crystal; symmetry; case; method; result
MnFe2Zn4; R-3m; -; r²SCAN; V/N 13.2 Å³/atom
Cu2In3; P-3m1; -; BEEF-vdW; lowest optical phonon frequency at Γ (imaginary shown as negative) 61.68 1/cm
Sr3AlO; Pm-3m; -; DFT-LDA; "Poisson's ratio νH in the Hill approximation 0.297; aggregate compressional wave velocity VP 4.432 km/s; polycrystalline transverse sound velocity 2.383 km/s; θD from elastic constants 268.3 K"
WCu5; R32; -; GGA-PBEsol; θD from elastic constants 292.5 K
Na2PbGeTeSe3; Cm; -; GGA-PBEsol; bulk modulus 28 GPa
ZrTiPd2Si4; P4mm; -; r²SCAN; density of states within about 0.2 eV of the Fermi energy 0.530 states/eV per atom
bismuth selenide chloride (BiSeCl); P6_3mc; -; r2SCAN+D3(BJ); V/N 29.8 Å³/atom
Ba4PN; P2/m; -; BEEF-vdW; V/N 43.2 Å³/atom
ScSbSe; P4/nmm; +1.5% uniaxial strain along [001]; DFT-LDA; "density of states within about 0.2 eV of the Fermi energy 0.384 states/eV per atom; elastic strain energy 1.849 meV per atom; σ (uniaxial, tension positive) 1.721 GPa"
CePdP; P6_3/mmc; -; GGA-PBEsol; "density of states within about 0.2 eV of the Fermi energy 2.705 states/eV per atom; spin polarisation in the vicinity of the Fermi level 75.23 %; maximum local spin moment 0.733 Bohr magnetons"
Hf2N2S; Immm; -; mBJ; calculated energy band gap 3.06 eV
Mo2Ru4CuAl; R-3m; -; BEEF-vdW; density of states within about 0.2 eV of the Fermi energy 0.297 states/eV per atom